First-principles data

RS-DDH run on tetragonal AlCuSe2 [No. 84] finished: computed direct gap E_g,dir = 4.438 eV [experimental value: AlCuSe2 (chalcopyrite, I-42d): band gap = 2.71 eV]
DFT-HSE06 run on rhombohedral Zn3Cd4Se7 [No. 160] finished: computed direct gap E_g,dir = 1.621 eV
OFR2 run on hexagonal LaCO3F [No. 189], shear strain of +3.6% between the [0001] and [11-20] directions finished: computed direct gap E_g,dir = 4.612 eV
DFT-r2SCAN run on orthorhombic ZnCsI3 [No. 36], at 3 GPa finished: computed direct gap E_g,dir = 3.347 eV